Simulation summary

Hf4Pd4BiSb3 in #42; r2SCAN+rVV10 (remark: doubtful: it includes the strain energy of another functional's geometry); formation energy per atom: -0.48 eV/atom
YGaO3 in #99; MS2; calculated electronic band gap: 3.34 eV
NbPt2Ni in I4/mmm; DFT-PBEsol; B0: 270 GPa
V2Au3Zn in #123; WC (remark: not the ground state; doubtful: it includes the strain energy of another functional's geometry); formation energy per atom: -0.03 eV/atom